Computed values

According to GGA-PBEsol, a neutral O interstitial in CrAs2 (Pnn2) (36-atom cell) (remark: doubtful) has a net spin magnetisation per cell of 0.102 Bohr magnetons and a largest atomic spin magnetic moment of 2.113 Bohr magnetons.

At the GW (G₀W₀@r2SCAN) level, ScAg3As2O7N (No. 1) (middle dopant–dopant configuration) shows a calculated largest energy gap near the Fermi level of 1.421 eV and a calculated HOMO-LUMO gap of 1.421 eV.

At the optB88-vdW level, the (101) surface of Nb4GaGe (P4/mcc) (4.0 Å film) shows a work function φ of 4.52 eV.

According to GGA-PBEsol, Ti5GeSi2 (No. 40) has a density of states N(E) averaged over approximately EF ± 0.4 eV of 0.709 states/eV per atom.

At the r2SCAN+rVV10 level, Ti3Cu (No. 123) shows a formation energy from the elements of -0.06 eV/atom.

At the r2SCAN+D3(BJ)-ATM level, Zr2PdGe2 (100) (No. 127) (9.9-Å-thick slab) shows a surface formation energy of 2.07 J m⁻².

At the r²SCAN level, P substituting for C (P(C)) in TlBC4N4 (No. 15) (1-in-16 replacement) shows an energy of substitution of 1.82 eV.

At the SevenNet-l3i5 (machine-learned potential) level, CsCl-type AlY shows a mean atomic volume of 23.4 Å³/atom.

At the mBEEF level, the (001) surface of ScAgTe2 (P-421m) (4.6 Å film) shows an electron affinity χ of 4.16 eV.

At the HSE12s+SOC level, NbRh (101) (No. 123) (6.8-Å-thick slab) (remark: doubtful: it includes the strain energy of another functional's geometry) shows a surface formation energy of 2.53 J m⁻².

According to MACE-MPA-0 (machine-learned potential), Fe3PtNi4 (No. 2) has a mean atomic volume of 12.0 Å³/atom.

According to GGA-PBEsol, CoNi (No. 166) has a formation energy from the elements of 0.00 eV/atom.

According to PET-OMat-S (machine-learned potential), MnCu2Zn6 (No. 12) (remark: not the ground state) has a mean atomic volume of 13.8 Å³/atom.

At the r2SCAN+D3(BJ)-ATM level, As substituting for S (As(S)) (site 3 of 4) in Cd6ZnS4Se3 (No. 160) (1-in-12 replacement) (remark: doubtful: it includes the strain energy of another functional's geometry) shows an energy of substitution of 2.63 eV.

At the HSE level, Cs3Cl2Br (No. 164) shows a calculated minimum direct band gap of 5.652 eV.

At the r²SCAN level, Sc3Zr (110) (No. 123) (11.3-Å-thick slab) shows a work function φ of 2.96 eV.

According to r²SCAN, NaO (11-20) (No. 194) (9.2-Å-thick slab) has a surface formation energy of 0.84 J m⁻².

At the r²SCAN level, Li3PTe4 (No. 31) shows an isotropic aggregate VS of 1.415 km/s and a Debye temperature from elastic constants of 152.2 K.

At the TASK level, Ni3Ge (100) (No. 59) (8.1-Å-thick slab) shows a work function φ of 4.62 eV.

At the HSE06+D3(BJ) level, an isolated sheet of Hf2TiSnS8 (No. 12) (1-layer-thick film) shows a calculated band-gap energy of 1.45 eV.

At the r²SCAN level, a neutral As-on-In antisite in In3Ga4As7 (R3) (28-atom cell, from the pure elements) shows an E_form of 2.12 eV.

At the WC level, Sc2MnGaC (C2/m) shows a density of states N(E) averaged over approximately EF ± 0.4 eV of 0.470 states/eV per atom.

According to MACE-MPA-0 (machine-learned potential), BaLaBi (100) (No. 139) (9.9-Å-thick slab) has a surface formation energy of 0.49 J m⁻².

At the SevenNet-0 (machine-learned potential) level, Tl3CdBi (P21/m) (remark: doubtful: it relaxed to a cell whose proportions differ from the given one's by over 8%) shows a formation energy from the elements of 0.00 eV/atom.